DFT results

* cubic CaF2 [#225], pair made of a H interstitial and a F vacancy: r²SCAN (remark: the atom fills the vacancy; at or just beyond a band edge in HSE06) transition level (0/-2) above Ev 8.34 eV
* ferroelectric orthorhombic HfO2, pair made of Ta incorporated on the Hf sublattice and Mg incorporated on the Hf sublattice: PBE0 (remark: some electrons of Mg_Hf–Ta_Hf(-5) may be the host's own; Mg_Hf–Ta_Hf(-5) may not be converged; some electrons of Mg_Hf–Ta_Hf(-6) may be the host's own; Mg_Hf–Ta_Hf(-6) may not be converged) transition level (-5/-6) above Ev 6.32 eV
* YSc3O6 [Ia-3], Mg on Y's site: DD-RSH-CAM double donor level (+2/+1) above Ev 1.54 eV, double donor level (+2/+1) below Ec 5.53 eV, donor level (+1/0) above Ev 1.54 eV, donor level (+1/0) below Ec 5.52 eV, acceptor level (0/-1) above Ev 1.82 eV, acceptor level (0/-1) below Ec 5.24 eV
* Au(SeO3)Cl [P-1], N on O's site, site 2i at 0.09 0.0 0.68: r2SCAN+rVV10 with HSE06 band edges donor level (+1/0) above Ev 0.09 eV, donor level (+1/0) below Ec 2.67 eV, acceptor level (0/-1) above Ev 2.17 eV, acceptor level (0/-1) below Ec 0.59 eV
* h-BN [#194], pair made of a N vacancy and Al incorporated on the B sublattice: HSE06 (remark: Al_B–v_N(-1) has rearranged away from the named sites) acceptor level (0/-1) above Ev 3.98 eV, acceptor level (0/-1) below Ec 1.58 eV
* orthorhombic Si2N2O [#36], pair made of P incorporated on the Si sublattice and F incorporated on the O sublattice: r²SCAN (remark: some electrons of F_O–P_Si(-4) may be the host's own; F_O–P_Si(-4) may not be converged) transition level (-2/-4) above Ev 5.23 eV
* orthorhombic MoO3 [#33], F incorporated on the O sublattice, on the 4a site, fractional coordinates 0.2, 0.29, 0.46: DD-RSH-CAM (remark: further charges may be stable) donor level (+1/0) above Ev 3.22 eV, donor level (+1/0) below Ec 0.68 eV
* cubic Na8GeAs4 [#227], native Na interstitial: HSE06 (remark: further charges may be stable) donor level (+1/0) above Ev 0.68 eV, donor level (+1/0) below Ec 0.02 eV